Calculations on trigonal Zr<sub>2</sub>CuAu<sub>3</sub>Al<sub>2</sub> (P3m1) with DFT-r2SCAN yield an imaginary part of the interband dielectric function at 3 eV of 17 and an imaginary part of the interband dielectric function at 5 eV of 13.
Calculations on BaMgAuAl2 (Imm2) with DFT-r2SCAN yield an imaginary part of the interband dielectric function at 3 eV of 9.7 and an imaginary part of the interband dielectric function at 5 eV of 5.4.
With DFT-r2SCAN, we obtain for orthorhombic CaHfZr<sub>2</sub>N<sub>4</sub> (Imma) an imaginary part of the interband dielectric function at 3 eV of 2.5 and an imaginary part of the interband dielectric function at 5 eV of 4.1.
Calculations on Mg2Au2Zn (P4/mbm) with DFT-r2SCAN yield an imaginary part of the interband dielectric function at 3 eV of 3.6 and an imaginary part of the interband dielectric function at 5 eV of 2.8.
With DFT-r2SCAN, we obtain for SrPd4Si (Pmma) an imaginary part of the interband dielectric function at 3 eV of 11 and an imaginary part of the interband dielectric function at 5 eV of 4.0.
Calculations on orthorhombic Sr<sub>4</sub>Cu<sub>3</sub>Al (Pmm2) with DFT-r2SCAN yield an imaginary part of the interband dielectric function at 3 eV of 4.7 and an imaginary part of the interband dielectric function at 5 eV of 2.7.
With DFT-r2SCAN, we obtain for monoclinic La<sub>3</sub>Zn<sub>2</sub>Si<sub>2</sub> (C2/m) an imaginary part of the interband dielectric function at 0.5 eV of 52, an imaginary part of the interband dielectric function at 0.75 eV of 31, an imaginary part of the interband dielectric function at 1 eV of 22, an imaginary part of the interband dielectric function at 1.25 eV of 22, an imaginary part of the interband dielectric function at 1.5 eV of 22 and an imaginary part of the interband dielectric function at 2 eV of 19.
With DFT-r2SCAN, we obtain for monoclinic La<sub>8</sub>PtAu<sub>2</sub> (C2/m) an imaginary part of the interband dielectric function at 0.5 eV of 93, an imaginary part of the interband dielectric function at 0.75 eV of 62, an imaginary part of the interband dielectric function at 1 eV of 48, an imaginary part of the interband dielectric function at 1.25 eV of 42, an imaginary part of the interband dielectric function at 1.5 eV of 34 and an imaginary part of the interband dielectric function at 2 eV of 22.
Calculations on trigonal Ba<sub>3</sub>InSn<sub>8</sub> (P3m1) with DFT-r2SCAN yield an imaginary part of the interband dielectric function at 0.5 eV of 123, an imaginary part of the interband dielectric function at 0.75 eV of 87, an imaginary part of the interband dielectric function at 1 eV of 62, an imaginary part of the interband dielectric function at 1.25 eV of 52, an imaginary part of the interband dielectric function at 1.5 eV of 38 and an imaginary part of the interband dielectric function at 2 eV of 24.
With DFT-r2SCAN, we obtain for orthorhombic Zr<sub>2</sub>AlGe<sub>3</sub> (Amm2) an imaginary part of the interband dielectric function at 3 eV of 22 and an imaginary part of the interband dielectric function at 5 eV of 14.
With DFT-r2SCAN, we obtain for tetragonal TaGeSi (P4/nmm) an imaginary part of the interband dielectric function at 3 eV of 19 and an imaginary part of the interband dielectric function at 5 eV of 17.
With DFT-r2SCAN, we obtain for cubic ZrRhIrIn (F-43m) an imaginary part of the interband dielectric function at 3 eV of 19 and an imaginary part of the interband dielectric function at 5 eV of 12.
With DFT-r2SCAN, we obtain for Ba2Cu3Ge5 (Ibam) an imaginary part of the interband dielectric function at 3 eV of 13 and an imaginary part of the interband dielectric function at 5 eV of 7.5.
Calculations on orthorhombic Sr<sub>2</sub>Pt<sub>8</sub>As (Amm2) with DFT-r2SCAN yield an imaginary part of the interband dielectric function at 3 eV of 12 and an imaginary part of the interband dielectric function at 5 eV of 5.5.
Calculations on orthorhombic YAu<sub>2</sub> (Cmcm) with DFT-r2SCAN yield an imaginary part of the interband dielectric function at 0.5 eV of 65, an imaginary part of the interband dielectric function at 0.75 eV of 54, an imaginary part of the interband dielectric function at 1 eV of 43, an imaginary part of the interband dielectric function at 1.25 eV of 36, an imaginary part of the interband dielectric function at 1.5 eV of 26 and an imaginary part of the interband dielectric function at 2 eV of 10.
With DFT-r2SCAN, we obtain for tetragonal CaPtAuAl<sub>2</sub> (P4/nmm) an imaginary part of the interband dielectric function at 3 eV of 4.5 and an imaginary part of the interband dielectric function at 5 eV of 6.2.
With r2SCAN+rVV10, we obtain for cubic Ba<sub>6</sub>Sn<sub>2</sub>NS (Fm-3m) an imaginary part of the interband dielectric function at 3 eV of 8.9 and an imaginary part of the interband dielectric function at 5 eV of 3.3.
With DFT-r2SCAN, we obtain for hexagonal Sc<sub>3</sub>Ni<sub>7</sub>B<sub>2</sub> (P6<sub>3</sub>/mmc) an imaginary part of the interband dielectric function at 0.5 eV of 60, an imaginary part of the interband dielectric function at 0.75 eV of 61, an imaginary part of the interband dielectric function at 1 eV of 51, an imaginary part of the interband dielectric function at 1.25 eV of 40, an imaginary part of the interband dielectric function at 1.5 eV of 32 and an imaginary part of the interband dielectric function at 2 eV of 21.
Calculations on Cs₄F₁₂KZn₃ (Im3̄m, no. 229) with DFT-r2SCAN yield an imaginary part of the interband dielectric function at 0.5 eV of 1.0, an imaginary part of the interband dielectric function at 0.75 eV of 0.29, an imaginary part of the interband dielectric function at 1 eV of 0.48, an imaginary part of the interband dielectric function at 1.25 eV of 0.23, an imaginary part of the interband dielectric function at 1.5 eV of 0.07 and an imaginary part of the interband dielectric function at 2 eV of 0.25.
With DFT-r2SCAN, we obtain for tetragonal YNbCo<sub>4</sub>B<sub>4</sub> (P4/mmm) an imaginary part of the interband dielectric function at 3 eV of 14 and an imaginary part of the interband dielectric function at 5 eV of 9.0.
With DFT-r2SCAN, we obtain for SrSn4 (Imma) an imaginary part of the interband dielectric function at 3 eV of 10 and an imaginary part of the interband dielectric function at 5 eV of 4.3.
Calculations on orthorhombic Ag<sub>7</sub>Au<sub>3</sub>In<sub>2</sub> (Cmmm) with DFT-r2SCAN yield an imaginary part of the interband dielectric function at 0.5 eV of 113, an imaginary part of the interband dielectric function at 0.75 eV of 55, an imaginary part of the interband dielectric function at 1 eV of 32, an imaginary part of the interband dielectric function at 1.25 eV of 17, an imaginary part of the interband dielectric function at 1.5 eV of 12 and an imaginary part of the interband dielectric function at 2 eV of 6.9.
Calculations on trigonal La<sub>3</sub>Ni<sub>2</sub>Rh<sub>2</sub>As<sub>4</sub> (P-3m1) with DFT-r2SCAN yield an imaginary part of the interband dielectric function at 0.5 eV of 22, an imaginary part of the interband dielectric function at 0.75 eV of 33, an imaginary part of the interband dielectric function at 1 eV of 23, an imaginary part of the interband dielectric function at 1.25 eV of 18, an imaginary part of the interband dielectric function at 1.5 eV of 16 and an imaginary part of the interband dielectric function at 2 eV of 14.
Calculations on orthorhombic Ca<sub>2</sub>In<sub>3</sub> (Fdd2) with DFT-r2SCAN yield an imaginary part of the interband dielectric function at 3 eV of 10 and an imaginary part of the interband dielectric function at 5 eV of 4.6.
Calculations on tetragonal RbGa<sub>2</sub>Bi<sub>2</sub> (I4/mmm) with r2SCAN+rVV10 yield an imaginary part of the interband dielectric function at 0.5 eV of 0.97, an imaginary part of the interband dielectric function at 0.75 eV of 1.5, an imaginary part of the interband dielectric function at 1 eV of 2.4, an imaginary part of the interband dielectric function at 1.25 eV of 3.9, an imaginary part of the interband dielectric function at 1.5 eV of 9.3 and an imaginary part of the interband dielectric function at 2 eV of 13.
Calculations on monoclinic Ge<sub>2</sub>SbTe<sub>4</sub> (C2/m) with r2SCAN+rVV10 yield an imaginary part of the interband dielectric function at 3 eV of 17 and an imaginary part of the interband dielectric function at 5 eV of 7.9.
With DFT-r2SCAN, we obtain for hexagonal Zr<sub>4</sub>ZnC<sub>2</sub>S (P-6m2) an imaginary part of the interband dielectric function at 0.5 eV of 28, an imaginary part of the interband dielectric function at 0.75 eV of 27, an imaginary part of the interband dielectric function at 1 eV of 39, an imaginary part of the interband dielectric function at 1.25 eV of 24, an imaginary part of the interband dielectric function at 1.5 eV of 17 and an imaginary part of the interband dielectric function at 2 eV of 11.
Calculations on LaMg9Ag2 (I41/amd) with DFT-r2SCAN yield an imaginary part of the interband dielectric function at 3 eV of 10 and an imaginary part of the interband dielectric function at 5 eV of 1.8.
Calculations on monoclinic La<sub>4</sub>CuIn (C2/c) with DFT-r2SCAN yield an imaginary part of the interband dielectric function at 0.5 eV of 90, an imaginary part of the interband dielectric function at 0.75 eV of 69, an imaginary part of the interband dielectric function at 1 eV of 53, an imaginary part of the interband dielectric function at 1.25 eV of 40, an imaginary part of the interband dielectric function at 1.5 eV of 30 and an imaginary part of the interband dielectric function at 2 eV of 20.
With DFT-r2SCAN, we obtain for monoclinic Cu<sub>6</sub>Ga<sub>2</sub>Al (C2/m) an imaginary part of the interband dielectric function at 0.5 eV of 69, an imaginary part of the interband dielectric function at 0.75 eV of 35, an imaginary part of the interband dielectric function at 1 eV of 22, an imaginary part of the interband dielectric function at 1.25 eV of 15, an imaginary part of the interband dielectric function at 1.5 eV of 15 and an imaginary part of the interband dielectric function at 2 eV of 16.
With r2SCAN+rVV10, we obtain for monoclinic SrPd<sub>2</sub>Bi<sub>3</sub> (C2/m) an imaginary part of the interband dielectric function at 0.5 eV of 91, an imaginary part of the interband dielectric function at 0.75 eV of 62, an imaginary part of the interband dielectric function at 1 eV of 43, an imaginary part of the interband dielectric function at 1.25 eV of 33, an imaginary part of the interband dielectric function at 1.5 eV of 27 and an imaginary part of the interband dielectric function at 2 eV of 19.
Calculations on monoclinic La<sub>6</sub>Ir<sub>2</sub>TeSe<sub>3</sub> (C2/m) with r2SCAN+rVV10 yield an imaginary part of the interband dielectric function at 0.5 eV of 36, an imaginary part of the interband dielectric function at 0.75 eV of 27, an imaginary part of the interband dielectric function at 1 eV of 13, an imaginary part of the interband dielectric function at 1.25 eV of 7.5, an imaginary part of the interband dielectric function at 1.5 eV of 4.9 and an imaginary part of the interband dielectric function at 2 eV of 3.1.